DFT results

In₄AlP₃Sb₂ in No. 44 | MS0 | electron band mass: 0.05 m₀
NaLiZnS₂ in No. 156 | TASK | electron band mass: 0.29 m₀
CsZn₂I₅ in No. 5 | SCAN | electron band mass: 0.41 m₀
C₄H₂₀Cl₆Ir₂O₆ in No. 2 | rVV10 (remark: doubtful) | electron band mass: 3.51 m₀
C7H6As2 in P21 | r2SCAN+rVV10 | electron band mass: 1.48 m₀
LaBiGeN₂O₂ in No. 156 | PBEsol | electron band mass: 0.80 m₀
InAl₅P₂As₄ in No. 156 | HLE17 | electron band mass: 0.14 m₀
C₁₈H₁₂IN₃O₃ in No. 2 | r2SCAN+D3(BJ) | electron band mass: 6.09 m₀
YHBrI in No. 164 | HSE06+D3(BJ) | electron band mass: 0.81 m₀
Tl2SCl4Br2 in I4/mmm | SCAN | electron band mass: 0.57 m₀
Cs₃LiPd₂H₄ in No. 38 | r²SCAN | electron band mass: 0.39 m₀
wurtzite zinc monoselenide in No. 186, [112̄0] axis strained uniaxially by -3% | GLLB-SC | electron band mass: 0.12 m₀ [experimental value: unstrained ZnSe (F-43m): electron mass = 0.16 m_e (zone-centre band edge, estimated for 0 K)]
PbMgSe₂ in No. 8 | PBEsol | electron band mass: 0.21 m₀
Sn2SeTe in Cm | LDA | electron band mass: 0.18 m₀
C18H14O2S2 in P-1, at 4 GPa | LDA (remark: doubtful) | electron band mass: 0.91 m₀
Ca₂SnSe₄ in No. 65 | mBJ | electron band mass: 0.30 m₀
B1 caesium fluoride | SCAN | electron band mass: 0.41 m₀
Ca₂Al₂S₅ in No. 164, using the Ca₂Al₂Se₅ cell parameters | PBEsol+D3(BJ) | electron band mass: 0.29 m₀
C₁₈H₁₀Cl₂O₂S₂ in No. 2 | LDA (remark: doubtful) | electron band mass: 5.79 m₀
C₆Br₆ in No. 14, biaxially strained by +1.5% in the (100) plane, cell otherwise fixed | r2SCAN+D3(BJ)-ATM+SOC | electron band mass: 0.67 m₀
GaLuO₃ in No. 160 | r²SCAN | electron band mass: 0.27 m₀
ordered Sn₀.₅Ge₀.₅O₂ in No. 65, -2.4% equibiaxial strain in (100) | mBEEF | electron band mass: 0.24 m₀
Cu₃ScAl₂Se₆ in No. 5 | r2SCAN+D3(BJ)-ATM (remark: doubtful) | electron band mass: 1.06 m₀
ScInO3 in Pmn21, on the lattice of YScO3 | HSE06 | electron band mass: 0.34 m₀